Computed values

r²SCAN run on rhombohedral Ca2LaNi2Pt7 [R-3m] finished: formation energy = -0.9 eV per atom